Simulation summary

PET-OMat-S (machine-learned potential) gives Sn4AsBr5 in C2/m a formation energy of -0.68 eV/atom.

MS-PBEl gives Hf1 Se2 Te2 Zr1 in C2/m, #12 (remark: doubtful: it includes the strain energy of another functional's geometry) a formation energy of -1.10 eV/atom.

DFT (LDA) gives ScRuPtSn intermetallic in I-4m2, #119 a formation energy of -0.75 eV/atom.

DFT (LDA) gives the indium bismuth telluride InBiTe2 in R3m, #160 a formation energy of -0.18 eV/atom.

BEEF-vdW gives W2CoPt intermetallic in Pmm2, #25 a formation energy of -0.02 eV/atom.

rev-vdW-DF2 gives Sb2 Se5 Sn1 in P1, #1 (remark: doubtful: it includes the strain energy of another functional's geometry) a formation energy of -0.16 eV/atom.

DFT (LDA) predicts that GaAlNP in P2221 (remark: doubtful: it includes the strain energy of another functional's geometry) has a formation energy of -0.62 eV/atom.

MACE-MPA-0 (machine-learned potential) predicts that the sodium thallium indium bromide Na2TlInBr4 in P2/m, #10 has a formation energy of -1.29 eV/atom.

optB88-vdW gives Ac1 Cs1 Se1 Te1 in R3m, #160 a formation energy of -1.74 eV/atom.

PET-OMAD-S (machine-learned potential) gives the tantalum palladium antimonide Ta2PdSb3 in P-4m2, #115 a formation energy of -0.18 eV/atom.

SOGGA11 gives the barium rhodium silicide BaRhSi2 in R-3m, #166 a formation energy of -0.66 eV/atom.

DFT-PBEsol predicts that HfAuAl in P-6m2 has a formation energy of -0.58 eV/atom.

DFT-r2SCAN predicts that Pt2PdGa intermetallic in P4/mmm, #123 has a formation energy of -0.42 eV/atom.

DFT-PBEsol gives the magnesium zirconium silicide MgZr2Si in P4/mmm, #123 a formation energy of -0.32 eV/atom.

DFT-HSE06 predicts that the copper silicide Cu2Si in Fm-3m, #225 has a formation energy of 0.12 eV/atom.

DFT-PBEsol predicts that the molybdenum tungsten oxide Mo3WO12 in P4, #75 has a formation energy of -2.02 eV/atom.

DFT-r2SCAN gives ZrPt8 in I4/mmm a formation energy of -0.55 eV/atom.

DFT-HSE06 predicts that As4 Ga4 In1 Sb1 in R3m, #160 (remark: doubtful: it includes the strain energy of another functional's geometry) has a formation energy of -0.34 eV/atom.

DFT-PBEsol predicts that Rh2CdMg3 intermetallic in Cmmm, #65 has a formation energy of -0.33 eV/atom.

AM05 predicts that Ca3AuAl3Ge2 in P-62m has a formation energy of -0.61 eV/atom.

rVV10 gives As1 Br1 Cl2 in P1, #1 (remark: doubtful: it relaxed to a cell whose proportions differ from the given one's by over 8%) a formation energy of -0.81 eV/atom.

LAK gives the titanium tin sulfide TiSnS4 in P222_1, #17 (remark: doubtful: it includes the strain energy of another functional's geometry) a formation energy of -0.90 eV/atom.

optPBE-vdW gives the magnesium aluminum gallium oxide Mg2Al3GaO8 in Cm, #8 a formation energy of -2.92 eV/atom.

DFT-PBEsol predicts that the cesium zinc indium chloride CsZnInCl6 in P312, #149 has a formation energy of -1.40 eV/atom.

PBEsol+D3(BJ) predicts that Zn5Ag3Al4 intermetallic in Cm, #8 (remark: doubtful: it includes the strain energy of another functional's geometry) has a formation energy of -0.01 eV/atom.

vdW-DF-C09 gives BaIr2Cu intermetallic in R3m, #160 (remark: doubtful: it includes the strain energy of another functional's geometry) a formation energy of -0.04 eV/atom.

optB86b-vdW predicts that As2 In3 K1 Te2 in P-4m2, #115 (remark: doubtful: it includes the strain energy of another functional's geometry) has a formation energy of -0.35 eV/atom.

DFT-HSE06 predicts that TiRhAl in P63/mmc has a formation energy of -0.91 eV/atom.

DFT (LDA) predicts that W3Mo intermetallic in Cmmm, #65 (remark: doubtful: it includes the strain energy of another functional's geometry) has a formation energy of 0.01 eV/atom.

TM predicts that the zirconium silicide Zr2Si in I4/mcm, #140 has a formation energy of -0.91 eV/atom. When Zr2Si (I4/mcm) is measured, the formation enthalpy is -210 kJ/mol (298 K).

MS-B86bl gives the iridium silicide Ir5Si in Cmmm, #65 (remark: doubtful: it includes the strain energy of another functional's geometry) a formation energy of -0.08 eV/atom.

r2SCAN+SOC predicts that TaTi2N3 in P31m has a formation energy of -1.27 eV/atom.